DFT results

hexagonal TaMoSe$_{4}$ (P$\bar{6}$m2, No. 187), substitutional Nb impurity at the Ta site (Nb$_{\mathrm{Ta}}$), substituted fraction x = 1/4
functional: PET-OMAD-S (machine-learned potential)
remark: doubtful: it includes the strain energy of another functional's geometry
substitution energy: -0.15 eV

rhombohedral FePd (R$\bar{3}$m, No. 166), substitutional Ru impurity at the Fe site (Ru$_{\mathrm{Fe}}$), substituted fraction x = 1/16
functional: GGA-PBE
substitution energy: 0.61 eV

trigonal InGaPSb (P3m1, No. 156), substitutional Cd impurity at the In site (Cd$_{\mathrm{In}}$), substituted fraction x = 1/9
functional: r2SCAN+D3(BJ)
remark: doubtful: it includes the strain energy of another functional's geometry
substitution energy: 0.15 eV

nevskite (BiSe) (P-3m1), Pb substituting for Bi (site 2 of 3), 1 in 18
functional: LDA
remark: doubtful: it includes the strain energy of another functional's geometry
substitution energy: -0.24 eV